- La2PdCuGe2 [P-6m2], (11-20) surface, 4.3 Å film: HSE06 calculated energy band gap 0.00 eV
- Rh4Cu [R-3m]: HSE06 density of states within about 0.2 eV of the Fermi energy 0.775 states/eV per atom
- L10 VPt: r2SCAN-L density of states within about 0.4 eV of the Fermi energy 0.814 states/eV per atom
- La3Pt3P2 [Cmcm]: HSE06 calculated energy band gap 0.00 eV
- perovskite CrMn2SbO6, neutral missing oxygen atom (site 2 of 3), supercell size: 40 atoms: r2SCAN+rVV10 (remark: not the ground state) cell spin magnetic moment 52 Bohr magnetons, highest spin moment of any atom 4.346 Bohr magnetons
- D022 TiAl3 [I4/mmm, #139], tin substitutional on titanium, 1/9 substitution: PBEsol substitution energy 2.94 eV
- InBP2 [R3m], (11-20) surface, 5.4 Å film: r2SCAN WF 4.83 eV
- CaMgAgInSe4 [I-4, #82]: HSE06 calculated energy band gap 2.31 eV